Task: estimate the GGA-PBE result for PbSiGeC (space group I212121) (remark: doubtful: it includes the strain energy of another functional's geometry).
Answer: alloy formation enthalpy from the P$\bar{4}$m2 parent compounds PbSiGe$_{2}$ and PbSiC$_{2}$ 114.2 meV atom⁻¹